Relaxed structures from a DFT study of these cases:
- an S vacancy with added 2 H near the interface of amorphous HfO2 on monolayer WS2
- an S vacancy near the interface of amorphous HfO2 on monolayer WS2

They can include metastable forms and reference structures, such as a clean host or a free molecule. Learned potentials proposed many of the starting structures, and made any amorphous part.

A periodic cell (H10Hf46O96S31W16, charge -2), relaxed in r2SCAN+rVV10:
199
Lattice="12.6808 0 0 0 10.9819 0 0 0 19.6542" pbc="T T T"
S 1.259 1.437 1.517
S 7.633 1.434 1.47
S 4.428 1.461 1.512
S 2.802 4.176 1.504
S 6.058 4.172 1.468
S 9.219 4.16 1.528
S 12.372 4.16 1.532
S 1.258 6.92 1.492
S 4.416 6.921 1.499
S 7.617 6.924 1.475
S 10.79 6.914 1.488
S 2.851 9.647 1.46
S 6.016 9.673 1.493
S 9.207 9.705 1.508
S 12.377 9.696 1.49
S 10.797 1.448 1.558
W 2.86 0.473 3.024
W 6.037 0.534 3.017
W 6.032 5.998 3.039
W 1.28 8.75 3.043
W 4.425 8.757 3.035
W 7.596 8.754 3.033
W 10.8 8.753 3.038
W 9.178 0.542 3.08
W 12.383 0.518 3.095
W 7.607 3.243 3.057
W 1.276 3.253 3.107
W 4.433 3.318 3.064
W 10.791 3.275 3.114
W 2.844 5.998 3.063
W 9.194 6.014 3.055
W 12.37 6.008 3.07
H 4.41 0.662 4.01
H 4.421 2.255 4.367
S 1.341 1.399 4.637
S 7.528 1.439 4.65
S 6.031 4.189 4.619
S 9.17 4.191 4.637
S 1.282 6.93 4.626
S 4.451 6.929 4.596
S 7.597 6.936 4.601
S 10.768 6.93 4.608
S 9.187 9.645 4.572
S 12.385 9.643 4.604
S 2.865 9.67 4.625
S 6.017 9.702 4.607
S 10.761 1.424 4.672
S 2.875 4.186 4.655
S 12.379 4.199 4.662
H 8.953 10.115 6.666
H 11.372 7.432 6.831
H 8.961 3.385 7.148
O 2.507 2.05 7.275
O 11.908 10.671 7.317
O 12.036 2.579 7.402
H 6.285 5.423 7.388
O 12.162 7.505 7.386
O 9.151 10.738 7.38
Hf 10.701 1.19 7.514
O 1.579 4.752 7.645
O 6.688 6.285 7.581
O 3.64 6.598 7.659
O 5.324 3.856 7.817
O 8.91 2.82 7.941
O 4.301 9.77 7.85
O 1.903 9.757 8.007
Hf 3.095 0.505 8.333
O 5.166 1.074 8.278
Hf 3.586 4.704 8.269
Hf 1.036 2.842 8.365
O 11.008 4.974 8.377
Hf 12.648 9.276 8.425
O 7.555 8.946 8.506
Hf 0.096 5.812 8.58
Hf 6.588 2.576 8.662
Hf 3.252 8.196 8.66
Hf 5.975 10.187 8.858
O 1.299 7.485 9.102
O 7.491 0.656 9.266
O 1.045 1.098 9.323
Hf 7.191 7.011 9.281
O 10.429 0.726 9.436
O 9.107 6.415 9.446
O 10.704 8.832 9.444
Hf 9.095 10.04 9.411
O 2.983 3.189 9.613
O 7.46 4.403 9.587
Hf 9.594 4.382 9.625
O 5.29 8.059 9.602
O 0.599 4.246 9.942
O 3.692 5.548 10.167
O 3.17 0.171 10.342
O 0.444 9.684 10.388
O 5.948 2.522 10.536
O 12.173 6.53 10.465
O 11.115 3.181 10.602
O 3.057 8.279 10.798
O 5.788 10.548 10.796
O 8.434 8.518 10.876
O 8.551 2.638 11.021
Hf 10.203 7.337 10.963
O 6.498 6.211 11.129
Hf 1.169 0.509 11.212
Hf 0.875 7.912 11.203
Hf 10.302 1.55 11.322
Hf 4.614 6.945 11.324
O 8.869 10.909 11.332
Hf 7.097 1.049 11.441
O 10.242 5.323 11.406
Hf 2.921 4 11.452
Hf 6.837 4.146 11.575
Hf 12.186 4.665 11.654
Hf 4.035 10.164 11.874
O 1.503 5.45 11.987
O 1.787 2.295 12.114
O 12.037 0.75 12.21
O 11.633 8.246 12.155
O 4.871 4.251 12.288
O 5.244 8.586 12.507
O 2.077 10.235 12.518
Hf 8.255 9.28 12.783
O 9.28 7.378 13.015
O 4.545 0.604 13.074
O 6.855 2.423 13.058
O 8.196 4.663 13.052
O 1.512 7.883 13.064
O 3.755 6.546 13.166
O 7.137 10.866 13.206
O 9.803 1.687 13.31
O 12.308 3.577 13.389
O 9.951 9.819 13.541
O 2.78 4.027 13.699
O 12.194 6.149 13.681
Hf 1.791 6.072 14.02
Hf 11.056 7.932 14.092
Hf 11.177 0.357 14.156
Hf 1.33 2.594 14.162
O 6.027 5.947 14.2
Hf 8.534 3.004 14.31
Hf 8.061 6.273 14.414
Hf 5.035 7.744 14.359
O 7.195 8.303 14.418
Hf 1.612 9.447 14.412
Hf 5.904 0.878 14.48
Hf 4.641 4.468 14.465
O 12.253 9.583 14.568
O 1.719 0.541 14.685
O 3.564 9.09 14.862
O 4.787 2.498 15.14
Hf 11.568 4.774 15.199
O 10.002 6.159 15.159
O 0.947 4.563 15.35
O 12.442 1.759 15.36
O 1.365 7.531 15.408
O 10.19 3.262 15.476
O 7.813 4.52 15.524
O 3.444 5.827 15.497
O 7.528 1.778 15.57
O 5.713 10.281 15.689
O 10.186 0.53 15.825
O 9.933 8.695 15.894
O 2.267 2.596 16.125
O 11.992 6.544 16.441
O 5.252 7.78 16.378
O 7.865 6.912 16.492
O 5.301 4.502 16.594
Hf 7.094 8.867 16.632
Hf 1.29 0.722 16.736
O 1.651 9.672 16.664
Hf 3.914 9.512 16.874
Hf 11.223 2.083 17.06
Hf 4.24 2.469 17.113
Hf 10.176 7.105 17.142
O 11.83 4.084 17.177
O 8.087 10.512 17.152
O 3.354 0.532 17.3
Hf 1.234 3.986 17.322
Hf 0.836 7.73 17.282
O 12.079 0.117 17.41
Hf 7.22 5.055 17.358
Hf 10.263 10.178 17.383
Hf 3.821 5.995 17.476
Hf 7.742 1.531 17.553
O 3.068 7.913 17.805
O 5.799 1.59 17.923
O 1.637 5.926 17.863
O 11.603 8.465 17.949
O 0.546 2.211 18.017
O 7.88 3.418 18.124
O 3.26 4.008 18.051
O 9.758 1.241 18.206
O 9.171 5.656 18.25
O 5.664 9.379 18.155
O 8.944 8.505 18.266
O 5.688 6.054 18.514
H 5.862 10.13 18.731
H 9.528 4.921 18.764
H 5.828 6.666 19.248
H 8.822 8.378 19.214

A periodic cell (H10Hf46O96S31W16, charge -1, net moment 1 μB), relaxed in r2SCAN+rVV10:
199
Lattice="12.6808 0 0 0 10.9819 0 0 0 19.6542" pbc="T T T"
S 1.331 1.416 1.5
S 4.527 1.394 1.535
S 7.712 1.417 1.465
S 10.879 1.413 1.527
S 6.083 4.135 1.508
S 9.274 4.131 1.519
S 2.906 4.165 1.523
S 12.44 4.154 1.508
S 1.364 6.904 1.518
S 7.674 6.87 1.5
S 10.865 6.88 1.487
S 6.099 9.597 1.508
S 12.478 9.65 1.493
S 2.955 9.658 1.515
S 9.286 9.65 1.507
S 4.498 6.907 1.561
W 10.886 8.717 3.037
W 6.168 0.448 3.055
W 2.902 0.542 3.058
W 9.271 0.499 3.059
W 12.455 0.486 3.078
W 1.331 3.239 3.083
W 4.465 3.229 3.059
W 7.673 3.215 3.065
W 10.863 3.245 3.089
W 2.925 5.976 3.103
W 6.099 5.956 3.082
W 9.267 5.974 3.057
W 12.451 5.987 3.07
W 1.375 8.736 3.072
W 4.532 8.744 3.104
W 7.684 8.701 3.059
H 3.794 1.81 4.086
H 5.226 0.984 4.347
S 1.339 1.407 4.647
S 7.687 1.398 4.634
S 10.842 1.396 4.641
S 6.064 4.089 4.631
S 9.254 4.151 4.633
S 12.442 4.172 4.647
S 7.689 6.88 4.63
S 10.846 6.896 4.604
S 9.29 9.612 4.576
S 12.462 9.621 4.611
S 2.958 9.711 4.645
S 2.934 4.132 4.669
S 1.352 6.909 4.652
S 4.529 6.893 4.652
S 6.133 9.636 4.653
H 8.981 10.109 6.681
H 11.292 7.438 6.918
H 8.971 3.405 7.16
O 2.48 2.045 7.257
O 11.881 10.665 7.299
O 12.03 2.581 7.373
H 6.268 5.432 7.412
O 12.131 7.512 7.392
O 9.126 10.768 7.371
Hf 10.694 1.196 7.538
O 1.567 4.761 7.635
O 6.676 6.3 7.572
O 3.621 6.616 7.648
O 5.307 3.873 7.809
O 4.287 9.782 7.845
O 8.905 2.821 7.936
O 1.887 9.769 7.996
Hf 3.079 0.514 8.333
O 5.151 1.087 8.269
Hf 3.572 4.724 8.275
Hf 1.022 2.85 8.36
O 10.994 4.981 8.371
Hf 12.633 9.285 8.428
O 7.541 8.962 8.5
Hf 0.084 5.819 8.584
Hf 6.569 2.59 8.666
Hf 3.237 8.209 8.661
Hf 5.959 10.2 8.861
O 1.282 7.5 9.094
O 7.477 0.672 9.265
O 1.022 1.108 9.318
Hf 7.176 7.027 9.279
O 10.43 0.728 9.446
O 9.091 6.427 9.442
O 10.684 8.843 9.437
Hf 9.076 10.052 9.417
O 2.965 3.198 9.602
O 7.445 4.414 9.58
Hf 9.579 4.395 9.627
O 5.274 8.072 9.601
O 0.585 4.256 9.937
O 3.674 5.561 10.165
O 3.15 0.181 10.339
O 0.427 9.694 10.386
O 5.927 2.538 10.535
O 12.158 6.541 10.464
O 11.101 3.191 10.599
O 3.04 8.288 10.798
O 5.77 10.565 10.796
O 8.417 8.533 10.871
O 8.535 2.654 11.021
Hf 10.186 7.349 10.962
O 6.483 6.225 11.124
Hf 1.149 0.521 11.211
Hf 0.859 7.922 11.202
Hf 10.287 1.565 11.33
Hf 4.598 6.956 11.329
O 8.854 10.924 11.331
Hf 7.081 1.065 11.441
Hf 2.904 4.007 11.449
O 10.227 5.334 11.404
Hf 6.819 4.162 11.573
Hf 12.171 4.675 11.655
Hf 4.017 10.177 11.873
O 1.489 5.458 11.984
O 1.768 2.307 12.109
O 12.021 0.761 12.216
O 11.615 8.259 12.152
O 4.853 4.274 12.285
O 5.229 8.599 12.506
O 2.058 10.245 12.515
Hf 8.238 9.295 12.782
O 9.261 7.392 13.012
O 4.522 0.621 13.07
O 6.836 2.44 13.054
O 8.175 4.682 13.051
O 1.492 7.893 13.063
O 3.74 6.563 13.175
O 7.12 10.881 13.202
O 9.787 1.701 13.314
O 12.288 3.586 13.388
O 9.934 9.833 13.542
O 2.764 4.037 13.695
O 12.175 6.158 13.677
Hf 1.774 6.082 14.018
Hf 11.039 7.945 14.087
Hf 11.159 0.368 14.159
Hf 1.314 2.604 14.16
O 6.008 5.965 14.211
Hf 8.518 3.023 14.304
Hf 8.043 6.29 14.415
Hf 5.022 7.765 14.361
O 7.18 8.321 14.421
Hf 1.593 9.458 14.409
Hf 5.883 0.894 14.471
Hf 4.623 4.482 14.463
O 12.235 9.593 14.573
O 1.702 0.552 14.687
O 3.545 9.102 14.862
O 4.773 2.514 15.144
Hf 11.55 4.786 15.196
O 9.983 6.175 15.157
O 0.928 4.571 15.345
O 12.427 1.77 15.364
O 1.353 7.54 15.408
O 10.171 3.276 15.479
O 7.798 4.535 15.529
O 3.42 5.828 15.503
O 7.51 1.796 15.559
O 5.697 10.293 15.677
O 10.166 0.545 15.83
O 9.912 8.714 15.898
O 2.254 2.607 16.125
O 11.973 6.559 16.436
O 5.234 7.799 16.39
O 7.843 6.932 16.496
O 5.281 4.514 16.608
Hf 7.072 8.892 16.625
Hf 1.272 0.732 16.736
O 1.631 9.682 16.667
Hf 3.888 9.52 16.873
Hf 11.208 2.098 17.06
Hf 4.224 2.476 17.112
Hf 10.155 7.119 17.136
O 11.814 4.098 17.18
O 8.066 10.532 17.171
O 3.335 0.543 17.308
Hf 1.217 3.997 17.316
Hf 0.815 7.74 17.277
O 12.059 0.132 17.421
Hf 7.194 5.075 17.354
Hf 10.244 10.19 17.381
Hf 7.734 1.56 17.534
Hf 3.798 6.002 17.474
O 3.052 7.923 17.819
O 5.788 1.583 17.926
O 1.616 5.935 17.87
O 0.534 2.224 18.026
O 11.584 8.474 17.955
O 7.835 3.441 18.15
O 3.241 4.011 18.062
O 9.737 1.273 18.211
O 5.638 9.451 18.156
O 9.156 5.667 18.251
O 8.925 8.515 18.268
O 5.664 6.077 18.531
H 5.825 10.303 18.576
H 9.524 4.902 18.709
H 5.813 6.775 19.18
H 8.806 8.375 19.214

A periodic cell (H10Hf46O96S31W16, charge -1, net moment 1 μB), relaxed in r2SCAN+rVV10:
199
Lattice="12.6808 0 0 0 10.9819 0 0 0 19.6542" pbc="T T T"
S 1.243 1.425 1.523
S 4.405 1.45 1.518
S 7.58 1.425 1.501
S 9.192 4.149 1.536
S 2.778 4.176 1.5
S 6.04 4.18 1.466
S 12.349 4.151 1.539
S 1.234 6.918 1.493
S 4.394 6.915 1.494
S 7.602 6.925 1.481
S 10.765 6.907 1.493
S 2.83 9.652 1.466
S 6.002 9.658 1.491
S 9.182 9.702 1.521
S 12.353 9.69 1.496
S 10.767 1.438 1.565
W 2.853 0.464 3.042
W 5.966 0.475 3.042
W 4.422 3.331 3.042
W 6.01 6.005 3.037
W 1.258 8.745 3.049
W 4.414 8.742 3.041
W 7.575 8.747 3.049
W 10.777 8.745 3.047
W 9.148 0.531 3.091
W 12.361 0.508 3.1
W 1.264 3.248 3.11
W 7.568 3.26 3.07
W 10.767 3.264 3.121
W 2.821 5.998 3.061
W 9.171 6.005 3.06
W 12.349 6.002 3.073
H 4.405 0.614 4.063
H 4.438 2.272 4.352
S 1.315 1.394 4.641
S 7.493 1.427 4.639
S 2.861 4.184 4.646
S 5.998 4.2 4.617
S 9.15 4.185 4.647
S 1.26 6.924 4.629
S 4.426 6.919 4.603
S 7.578 6.926 4.609
S 10.747 6.92 4.614
S 9.168 9.638 4.586
S 12.363 9.635 4.613
S 2.849 9.652 4.628
S 5.985 9.66 4.632
S 10.739 1.415 4.674
S 12.361 4.191 4.664
H 8.972 10.112 6.686
H 11.304 7.426 6.922
H 8.99 3.393 7.161
O 2.505 2.034 7.253
O 11.907 10.661 7.305
O 12.054 2.572 7.371
H 6.291 5.416 7.421
O 12.147 7.501 7.389
O 9.153 10.759 7.38
Hf 10.715 1.19 7.543
O 1.591 4.751 7.634
O 6.7 6.285 7.574
O 3.646 6.604 7.647
O 5.331 3.86 7.806
O 4.308 9.772 7.842
O 8.928 2.81 7.938
O 1.908 9.758 7.994
Hf 3.1 0.504 8.332
O 5.172 1.076 8.272
Hf 3.596 4.712 8.275
Hf 1.046 2.84 8.355
O 11.014 4.97 8.37
Hf 12.654 9.273 8.427
O 7.563 8.953 8.498
Hf 0.105 5.807 8.582
Hf 6.592 2.577 8.667
Hf 3.258 8.199 8.658
Hf 5.979 10.189 8.861
O 1.304 7.488 9.09
O 7.498 0.66 9.267
O 1.048 1.099 9.317
Hf 7.2 7.018 9.279
O 9.114 6.416 9.443
O 10.706 8.831 9.437
Hf 9.099 10.042 9.418
O 10.452 0.716 9.451
O 2.989 3.187 9.6
O 7.468 4.4 9.581
Hf 9.602 4.383 9.627
O 5.297 8.063 9.599
O 0.605 4.244 9.932
O 3.7 5.547 10.165
O 3.173 0.168 10.339
O 0.45 9.683 10.384
O 5.95 2.526 10.536
O 12.182 6.529 10.463
O 11.123 3.179 10.599
O 3.062 8.275 10.794
O 5.792 10.552 10.797
O 8.439 8.521 10.871
O 8.558 2.642 11.024
Hf 10.21 7.337 10.961
O 6.505 6.214 11.123
Hf 1.172 0.51 11.209
Hf 0.883 7.912 11.2
Hf 10.31 1.554 11.332
Hf 4.621 6.946 11.326
O 8.876 10.912 11.333
Hf 7.103 1.053 11.441
Hf 2.931 3.994 11.449
O 10.251 5.322 11.404
Hf 6.844 4.15 11.573
Hf 12.196 4.662 11.652
Hf 4.04 10.166 11.874
O 1.514 5.443 11.982
O 1.793 2.295 12.108
O 12.045 0.75 12.216
O 11.64 8.247 12.152
O 4.879 4.259 12.287
O 5.251 8.587 12.505
O 2.08 10.233 12.514
Hf 8.263 9.283 12.781
O 9.286 7.381 13.011
O 4.547 0.612 13.069
O 6.86 2.428 13.056
O 8.201 4.67 13.051
O 1.517 7.88 13.061
O 3.765 6.548 13.171
O 7.143 10.868 13.202
O 9.811 1.689 13.316
O 12.314 3.574 13.387
O 9.958 9.82 13.543
O 2.789 4.024 13.694
O 12.201 6.147 13.676
Hf 1.799 6.069 14.015
Hf 11.065 7.932 14.086
Hf 11.185 0.355 14.16
Hf 1.339 2.591 14.159
O 6.035 5.95 14.209
Hf 8.543 3.011 14.304
Hf 8.069 6.278 14.414
Hf 5.045 7.749 14.358
O 7.204 8.308 14.418
Hf 1.617 9.446 14.407
Hf 5.908 0.883 14.47
Hf 4.649 4.469 14.463
O 12.26 9.581 14.572
O 1.727 0.54 14.686
O 3.571 9.091 14.857
O 4.798 2.502 15.145
Hf 11.576 4.774 15.196
O 10.01 6.164 15.157
O 0.954 4.559 15.345
O 12.452 1.758 15.364
O 1.379 7.528 15.405
O 10.197 3.265 15.48
O 7.825 4.524 15.528
O 3.447 5.818 15.501
O 7.536 1.784 15.56
O 5.722 10.283 15.677
O 10.192 0.533 15.831
O 9.94 8.702 15.899
O 2.281 2.595 16.125
O 12 6.545 16.436
O 5.259 7.787 16.385
O 7.871 6.922 16.497
O 5.309 4.502 16.608
Hf 7.098 8.881 16.618
Hf 1.298 0.72 16.735
O 1.658 9.67 16.664
Hf 3.914 9.508 16.868
Hf 11.234 2.086 17.06
Hf 4.251 2.463 17.114
Hf 10.185 7.107 17.137
O 11.841 4.085 17.18
O 8.092 10.517 17.172
O 3.361 0.531 17.306
Hf 1.246 3.984 17.316
Hf 0.844 7.727 17.276
O 12.086 0.12 17.421
Hf 7.221 5.063 17.353
Hf 10.272 10.178 17.382
Hf 7.759 1.545 17.534
Hf 3.826 5.991 17.473
O 3.079 7.913 17.815
O 5.813 1.569 17.927
O 1.646 5.922 17.869
O 0.561 2.212 18.024
O 11.618 8.462 17.953
O 7.859 3.428 18.149
O 3.27 4 18.062
O 9.762 1.26 18.212
O 9.182 5.654 18.25
O 5.666 9.431 18.151
O 8.967 8.506 18.277
O 5.694 6.074 18.524
H 5.856 10.28 18.577
H 9.55 4.888 18.707
H 5.852 6.786 19.156
H 8.848 8.357 19.221

A periodic cell (H10Hf46O96S31W16, charge -1, net moment 1 μB), relaxed in r2SCAN+rVV10:
199
Lattice="12.6808 0 0 0 10.9819 0 0 0 19.6542" pbc="T T T"
S 1.339 1.428 1.492
S 4.534 1.406 1.529
S 7.718 1.429 1.458
S 10.886 1.425 1.517
S 6.089 4.147 1.502
S 9.281 4.141 1.511
S 2.914 4.176 1.517
S 12.448 4.165 1.501
S 1.371 6.915 1.512
S 7.68 6.88 1.493
S 10.872 6.89 1.479
S 6.106 9.608 1.501
S 2.962 9.669 1.508
S 9.293 9.661 1.497
S 12.486 9.66 1.484
S 4.505 6.919 1.556
W 6.175 0.459 3.048
W 9.278 0.51 3.049
W 9.273 5.984 3.049
W 10.893 8.728 3.028
W 12.462 0.497 3.069
W 2.909 0.553 3.051
W 4.472 3.24 3.053
W 7.68 3.225 3.058
W 1.338 3.251 3.076
W 10.869 3.256 3.081
W 2.932 5.987 3.097
W 6.106 5.968 3.076
W 12.458 5.997 3.063
W 1.382 8.747 3.065
W 7.691 8.712 3.051
W 4.539 8.756 3.098
H 3.801 1.82 4.08
H 5.234 0.995 4.34
S 1.345 1.418 4.639
S 7.695 1.408 4.626
S 10.848 1.406 4.632
S 6.072 4.1 4.625
S 9.262 4.162 4.625
S 12.448 4.182 4.639
S 1.358 6.92 4.646
S 4.536 6.904 4.646
S 7.697 6.891 4.623
S 10.853 6.907 4.595
S 6.141 9.647 4.646
S 9.297 9.623 4.567
S 12.468 9.632 4.602
S 2.965 9.722 4.638
S 2.94 4.143 4.663
H 8.972 10.112 6.674
H 11.283 7.442 6.909
H 8.961 3.409 7.152
O 2.469 2.049 7.251
O 11.869 10.668 7.291
O 12.02 2.584 7.367
H 6.257 5.435 7.404
O 12.121 7.515 7.385
O 9.114 10.773 7.364
Hf 10.683 1.2 7.531
O 1.556 4.763 7.628
O 6.665 6.304 7.563
O 3.61 6.619 7.639
O 5.296 3.876 7.801
O 4.276 9.784 7.838
O 8.895 2.824 7.928
O 1.876 9.771 7.989
Hf 3.068 0.516 8.326
O 5.139 1.09 8.262
Hf 3.561 4.726 8.267
Hf 1.011 2.853 8.354
O 10.983 4.984 8.364
Hf 12.623 9.288 8.421
O 7.53 8.965 8.492
Hf 0.072 5.822 8.577
Hf 6.558 2.593 8.659
Hf 3.227 8.211 8.654
Hf 5.948 10.203 8.853
O 1.271 7.502 9.087
O 7.465 0.675 9.258
O 1.01 1.11 9.311
Hf 7.164 7.03 9.271
O 10.419 0.731 9.439
O 9.08 6.43 9.435
O 10.672 8.847 9.429
Hf 9.065 10.056 9.409
O 2.955 3.201 9.595
O 7.433 4.416 9.572
Hf 9.568 4.398 9.62
O 5.263 8.075 9.594
O 0.575 4.259 9.931
O 3.661 5.565 10.156
O 3.139 0.184 10.332
O 0.416 9.697 10.379
O 5.915 2.541 10.527
O 12.146 6.544 10.457
O 11.089 3.194 10.592
O 3.029 8.29 10.791
O 5.759 10.567 10.789
O 8.405 8.536 10.864
O 8.524 2.657 11.014
Hf 10.175 7.352 10.954
O 6.472 6.228 11.117
Hf 1.137 0.523 11.204
Hf 0.848 7.924 11.195
Hf 10.276 1.568 11.323
Hf 4.586 6.957 11.323
O 8.843 10.927 11.324
Hf 7.07 1.068 11.433
Hf 2.89 4.011 11.441
O 10.215 5.337 11.397
Hf 6.807 4.165 11.565
Hf 12.159 4.678 11.648
Hf 4.005 10.179 11.865
O 1.477 5.463 11.977
O 1.756 2.31 12.102
O 11.604 8.261 12.145
O 12.009 0.764 12.209
O 4.841 4.279 12.277
O 5.218 8.602 12.499
O 2.047 10.249 12.508
Hf 8.226 9.298 12.774
O 6.823 2.443 13.047
O 8.163 4.685 13.044
O 9.249 7.395 13.005
O 4.511 0.623 13.063
O 1.48 7.896 13.057
O 3.728 6.566 13.169
O 7.108 10.885 13.194
O 9.775 1.705 13.307
O 12.276 3.589 13.381
O 9.921 9.836 13.535
O 2.752 4.04 13.687
O 12.163 6.162 13.67
Hf 1.762 6.085 14.011
Hf 11.027 7.948 14.08
Hf 11.147 0.371 14.153
Hf 1.301 2.607 14.153
O 5.996 5.968 14.203
Hf 8.506 3.026 14.296
Hf 8.031 6.293 14.407
Hf 5.011 7.769 14.354
O 7.168 8.324 14.414
Hf 1.581 9.462 14.402
Hf 5.871 0.896 14.463
Hf 4.611 4.486 14.455
O 12.223 9.596 14.566
O 1.689 0.555 14.68
O 3.532 9.105 14.855
O 4.761 2.518 15.135
Hf 11.538 4.79 15.189
O 9.971 6.178 15.15
O 0.915 4.574 15.339
O 12.415 1.773 15.357
O 1.34 7.544 15.401
O 10.159 3.28 15.472
O 7.786 4.538 15.521
O 3.407 5.83 15.496
O 7.498 1.799 15.552
O 5.685 10.295 15.67
O 10.153 0.549 15.823
O 9.899 8.718 15.891
O 2.242 2.61 16.118
O 11.96 6.561 16.43
O 5.222 7.802 16.384
O 7.831 6.935 16.488
O 5.269 4.517 16.6
Hf 7.06 8.895 16.619
Hf 1.26 0.736 16.729
O 1.619 9.685 16.66
Hf 3.875 9.523 16.866
Hf 11.196 2.101 17.053
Hf 4.212 2.48 17.104
Hf 10.143 7.122 17.129
O 11.802 4.101 17.173
O 8.054 10.536 17.164
O 3.323 0.547 17.3
Hf 1.205 4 17.309
Hf 7.182 5.078 17.347
Hf 0.803 7.743 17.27
O 12.047 0.135 17.413
Hf 10.232 10.193 17.375
Hf 7.723 1.563 17.526
Hf 3.785 6.004 17.467
O 3.04 7.926 17.813
O 5.777 1.586 17.918
O 1.604 5.938 17.863
O 11.571 8.478 17.949
O 0.522 2.227 18.018
O 7.824 3.445 18.142
O 3.228 4.014 18.055
O 5.625 9.455 18.15
O 9.725 1.276 18.205
O 9.143 5.671 18.244
O 8.911 8.519 18.262
O 5.651 6.077 18.524
H 5.812 10.308 18.568
H 9.511 4.907 18.704
H 5.799 6.773 19.176
H 8.79 8.373 19.207
